Calculated properties

(2×1) Ge(100) with one hydrogen atom chemisorbed on each atom of the surface dimers, etch step Br2(g) → Br (on a further H) + Br (on the site's own Ge and its neighbour Ge), with the surface's Ge-Ge (the named bond) and Ge-H parted, which frees HBr (the first reaction of Br2 near the Ge-Ge dimer bond of (*Ge)2(*GeH)GeBr), supercell cross-section 1.28 nm² by r2SCAN+rVV10 → Br-Br distance at the transition state (a bond that the reaction breaks) 2.47 Å